{"compound": "KNi2In9", "space_group": "P6/mmm", "method": "DFT-r2SCAN", "mean Bader charge (K) [e]": 0.77, "mean Bader charge (Ni) [e]": -0.57, "mean Bader charge (In) [e]": 0.04}
{"compound": "CsMn4Cl9", "space_group": "I41/a", "method": "r2SCAN+U+rVV10", "mean Bader charge (Cs) [e]": 0.90, "mean Bader charge (Mn) [e]": 1.45, "mean Bader charge (Cl) [e]": -0.74}
{"compound": "CoZrSbO6", "space_group": "P42nm", "method": "r2SCAN+U", "mean Bader charge (Co) [e]": 1.81, "mean Bader charge (Zr) [e]": 2.73, "mean Bader charge (Sb) [e]": 3.09, "mean Bader charge (O) [e]": -1.27}
{"compound": "Sr2Pd4Al5", "space_group": "Pnma", "method": "DFT-r2SCAN", "mean Bader charge (Sr) [e]": 1.37, "mean Bader charge (Pd) [e]": -2.29, "mean Bader charge (Al) [e]": 1.28}
{"compound": "Ba2SrB2S6", "space_group": "C2/m", "method": "r2SCAN+rVV10", "mean Bader charge (Ba) [e]": 1.54, "mean Bader charge (Sr) [e]": 1.53, "mean Bader charge (B) [e]": 1.79, "mean Bader charge (S) [e]": -1.36}
{"compound": "LaAu11Ga", "space_group": "C2/m", "method": "DFT-r2SCAN", "mean Bader charge (La) [e]": 1.83, "mean Bader charge (Au) [e]": -0.24, "mean Bader charge (Ga) [e]": 0.77}
{"compound": "MgAu2ZnGa", "space_group": "P3m1", "method": "DFT-r2SCAN", "mean Bader charge (Mg) [e]": 1.62, "mean Bader charge (Au) [e]": -1.28, "mean Bader charge (Zn) [e]": 0.45, "mean Bader charge (Ga) [e]": 0.48}
{"compound": "SrAg4Al9", "space_group": "I4/mcm", "method": "DFT-r2SCAN", "mean Bader charge (Sr) [e]": 1.42, "mean Bader charge (Ag) [e]": -1.45, "mean Bader charge (Al) [e]": 0.49}
{"compound": "TbCoSn2", "space_group": "P-1", "method": "DFT-r2SCAN", "mean Bader charge (Tb) [e]": 1.55, "mean Bader charge (Co) [e]": -0.64, "mean Bader charge (Sn) [e]": -0.45}
{"compound": "Ag4Au3", "space_group": "Immm", "method": "DFT-r2SCAN", "mean Bader charge (Ag) [e]": 0.18, "mean Bader charge (Au) [e]": -0.24}
{"compound": "TiOS", "space_group": "P21/m", "method": "r2SCAN+rVV10", "mean Bader charge (Ti) [e]": 2.10, "mean Bader charge (O) [e]": -1.17, "mean Bader charge (S) [e]": -0.93}
{"compound": "AgCoF6", "space_group": "P-1", "method": "r2SCAN+U+rVV10", "mean Bader charge (Ag) [e]": 1.58, "mean Bader charge (Co) [e]": 1.99, "mean Bader charge (F) [e]": -0.60}
{"compound": "CoMn2V3(PO4)6", "space_group": "P1", "method": "r2SCAN+U", "mean Bader charge (Co) [e]": 1.54, "mean Bader charge (Mn) [e]": 1.64, "mean Bader charge (V) [e]": 2.32, "mean Bader charge (P) [e]": 3.90, "mean Bader charge (O) [e]": -1.46}
{"compound": "NiRhP", "space_group": "P-62m", "method": "DFT-r2SCAN", "mean Bader charge (Ni) [e]": 0.21, "mean Bader charge (Rh) [e]": 0.02, "mean Bader charge (P) [e]": -0.23}
{"compound": "LaFeGe3", "space_group": "I4mm", "method": "DFT-r2SCAN", "mean Bader charge (La) [e]": 1.52, "mean Bader charge (Fe) [e]": -0.14, "mean Bader charge (Ge) [e]": -0.46}
{"compound": "Ag5AuF6", "space_group": "C2/m", "method": "DFT-r2SCAN", "mean Bader charge (Ag) [e]": 0.73, "mean Bader charge (Au) [e]": 0.60, "mean Bader charge (F) [e]": -0.71}
{"compound": "C13H18F3NO4", "space_group": "P21", "method": "r2SCAN+rVV10", "mean Bader charge (C) [e]": 0.50, "mean Bader charge (H) [e]": 0.08, "mean Bader charge (O) [e]": -1.16, "mean Bader charge (N) [e]": -1.23, "mean Bader charge (F) [e]": -0.68}
{"compound": "Cu2RhTeO6", "space_group": "P-1", "method": "r2SCAN+U", "mean Bader charge (Cu) [e]": 0.98, "mean Bader charge (Rh) [e]": 1.41, "mean Bader charge (Te) [e]": 3.20, "mean Bader charge (O) [e]": -1.10}
{"compound": "Y2In", "space_group": "P63/mmc", "method": "DFT-r2SCAN", "mean Bader charge (Y) [e]": 1.20, "mean Bader charge (In) [e]": -2.40}
{"compound": "Na3HoSi2O7", "space_group": "P63/m", "method": "DFT-r2SCAN", "mean Bader charge (Na) [e]": 0.88, "mean Bader charge (Ho) [e]": 2.25, "mean Bader charge (Si) [e]": 3.31, "mean Bader charge (O) [e]": -1.65}
{"compound": "TiCuAl", "space_group": "Cmcm", "method": "DFT-r2SCAN", "mean Bader charge (Ti) [e]": 1.01, "mean Bader charge (Cu) [e]": -1.29, "mean Bader charge (Al) [e]": 0.27}
{"compound": "Sr3IrO6", "space_group": "R-3", "method": "DFT-r2SCAN", "mean Bader charge (Sr) [e]": 1.61, "mean Bader charge (Ir) [e]": 2.28, "mean Bader charge (O) [e]": -1.19}
{"compound": "CsTlTiCl6", "space_group": "P312", "method": "r2SCAN+rVV10", "mean Bader charge (Cs) [e]": 0.90, "mean Bader charge (Tl) [e]": 0.79, "mean Bader charge (Ti) [e]": 2.12, "mean Bader charge (Cl) [e]": -0.63}
{"compound": "CaHfBi2", "space_group": "R-3m", "method": "r2SCAN+rVV10", "mean Bader charge (Ca) [e]": 1.38, "mean Bader charge (Hf) [e]": 1.57, "mean Bader charge (Bi) [e]": -1.48}